Relaxed structures from a DFT study of WF6 adsorbed on AlN(0001), with three F for every four top Al atoms

They can include metastable forms and reference structures, such as a clean host or a free molecule. Learned potentials proposed many of the starting structures, and made any amorphous part.

A slab (Al48F9H9N48), relaxed in r2SCAN+rVV10 with the first 57 atoms held:
114
Lattice="10.7517 0 0 -5.3759 9.3113 0 0 0 28" pbc="T T F"
H 1.787 0.009 5
H -0.885 1.552 5
H 1.787 3.095 5
H 7.163 3.113 5
H 4.49 4.655 5
H 1.787 6.216 5
H 7.163 6.198 5
H -0.885 7.759 5
H 1.787 9.302 5
N 7.169 0.002 6.022
N 4.48 1.552 6.022
N 9.854 1.552 6.023
N 1.793 3.105 6.023
N 7.169 3.102 6.022
N -0.896 4.656 6.022
N 4.478 4.656 6.023
N -3.583 6.209 6.022
N 1.793 6.206 6.023
N -0.898 7.759 6.023
N 4.48 7.759 6.022
N -3.583 9.309 6.023
Al 3.621 0.064 6.586
Al 0.896 1.552 6.617
Al 6.199 1.552 6.586
Al 3.621 3.04 6.586
Al -1.755 3.167 6.586
Al 0.823 4.655 6.586
Al 6.272 4.656 6.617
Al -1.755 6.144 6.586
Al 3.621 6.271 6.586
Al 0.896 7.759 6.617
Al 6.199 7.759 6.586
Al 3.621 9.248 6.586
N 3.584 0 8.481
N 8.96 0 8.481
N 0.896 1.552 8.481
N 6.272 1.552 8.481
N -1.792 3.104 8.481
N 3.584 3.104 8.481
N 0.896 4.656 8.481
N 6.272 4.656 8.481
N -1.792 6.207 8.481
N 3.584 6.207 8.481
N -4.48 7.759 8.481
N 0.896 7.759 8.481
Al 1.792 0 9.069
Al 7.168 0 9.069
Al -0.896 1.552 9.069
Al 4.48 1.552 9.069
Al 1.792 3.104 9.069
Al 7.168 3.104 9.069
Al -0.896 4.656 9.069
Al 4.48 4.656 9.069
Al -3.584 6.207 9.069
Al 1.792 6.207 9.069
Al -0.896 7.759 9.069
Al 4.48 7.759 9.069
N 1.809 0.027 10.939
N 7.167 3.1 10.917
N 4.476 4.655 10.924
N -3.577 6.222 10.912
N 9.86 1.523 10.955
N 4.492 1.56 10.977
N 1.77 3.121 10.962
N -0.914 4.656 10.965
N 1.776 6.198 10.975
N 4.474 7.741 10.959
N -0.89 7.768 10.962
N 1.807 9.306 10.973
Al 3.566 3.127 11.542
Al 8.947 3.077 11.544
Al 6.28 4.664 11.484
Al -4.465 7.777 11.505
Al 3.59 0.004 11.579
Al 0.895 1.56 11.589
Al 6.308 1.562 11.572
Al 0.857 4.66 11.628
Al -1.807 6.222 11.567
Al 3.575 6.18 11.579
Al 0.9 7.76 11.607
Al 3.6 9.283 11.62
N 6.299 4.699 13.295
N -4.43 7.811 13.344
N 8.909 3.025 13.392
N 3.564 3.137 13.424
N 3.615 0.046 13.501
N 0.899 1.567 13.461
N 6.319 1.591 13.475
N 3.587 6.12 13.474
N -1.855 6.249 13.457
N 0.9 7.765 13.484
N 0.771 4.66 13.565
N 3.638 9.213 13.554
Al 4.518 1.623 13.852
Al -1.111 4.622 14.018
Al 7.071 6.224 14.006
Al 4.59 7.613 13.992
Al 1.79 0.024 14.064
Al 9.859 1.539 14.088
Al 1.765 3.115 14.111
Al 7.133 3.236 14.117
Al 4.602 4.594 14.062
Al 1.776 6.201 14.127
Al -0.892 7.759 14.105
Al 1.809 9.305 14.127
F 5.577 6.362 15.232
F 5.475 3.455 15.282
F 8.121 4.475 15.262
F -0.94 1.837 15.722
F 2.067 3.092 15.742
F -3.745 9.084 15.697
F 7.074 0.207 15.767
F 2.019 6.27 15.766
F -0.981 7.578 15.75
